Computed values

TlGaS2 [I222] / r2SCAN / ΔEf: -0.42 eV/atom
GaSn2Bi [I-42d, tetragonal] / SevenNet-l3i5 (machine-learned potential) / ΔEf: 0.07 eV/atom
Sc5RuAu4 [P4/mmm, tetragonal] / HSE06 (remark: doubtful: it includes the strain energy of another functional's geometry) / ΔEf: -0.85 eV/atom
ordered Rb0.2Na0.8I [C2/m, monoclinic] / r2SCAN / ΔEf: -1.63 eV/atom
VRu3Te6 [R-3, rhombohedral] / r2SCAN / ΔEf: -0.27 eV/atom
CaCu3O4 [Cmmm, orthorhombic] / mBEEF (remark: doubtful: it includes the strain energy of another functional's geometry) / ΔEf: -1.37 eV/atom
Sr2Pd2Si3Ge3 [C2, monoclinic] / MS-PBEl (remark: doubtful: it includes the strain energy of another functional's geometry) / ΔEf: -0.53 eV/atom
LaPd2Au [Pmma, orthorhombic] / r2SCAN+SOC (remark: doubtful: it includes the strain energy of another functional's geometry) / ΔEf: -0.80 eV/atom
Ca6Zn5Sn [Immm, orthorhombic] / HSE06 (remark: doubtful: it includes the strain energy of another functional's geometry) / ΔEf: -0.28 eV/atom
La2Y4LiAg5 [I4/mmm] / PBEsol / ΔEf: -0.24 eV/atom
Ag2CdP2S6 [C2/c], sheet, 1 layer / rVV10 / ΔEf: -0.32 eV/atom
Mn2NiAl3 [P4/mmm, tetragonal] / MACE-MPA-0 (machine-learned potential) / ΔEf: -0.42 eV/atom
ScAl2Te4 [Imma, orthorhombic] / PBEsol / ΔEf: -0.60 eV/atom
TaMo4S10 [Cm] / rVV10 / ΔEf: -1.01 eV/atom
Tl2HgSe2 [Pbam] / r2SCAN / ΔEf: -0.35 eV/atom
Ni2AuInSb [P3m1, trigonal] / r2SCAN+rVV10 / ΔEf: -0.17 eV/atom
Sr2TeBr2 [R-3m, rhombohedral], 2D form, 1 layer / r2SCAN+D3(BJ) / ΔEf: -2.33 eV/atom
Sc8In2AlGa [Imm2, orthorhombic] / r2SCAN / ΔEf: -0.47 eV/atom
Nb5S2 [I4/mmm] / r2SCAN / ΔEf: -0.67 eV/atom
HgZn2S3 [P21] / r2SCAN / ΔEf: -0.72 eV/atom
HgZnSSe [Cm, monoclinic] / LDA (remark: doubtful: it includes the strain energy of another functional's geometry) / ΔEf: -0.46 eV/atom
SnTiNb2S8 [C2, monoclinic] / r2SCAN+D3(BJ) / ΔEf: -1.11 eV/atom
Cd4HgSe2Te3 [R3m, rhombohedral] / PBEsol / ΔEf: -0.39 eV/atom
Hf5Zn [Cmmm, orthorhombic] / HSE06 (remark: doubtful: it includes the strain energy of another functional's geometry) / ΔEf: 0.04 eV/atom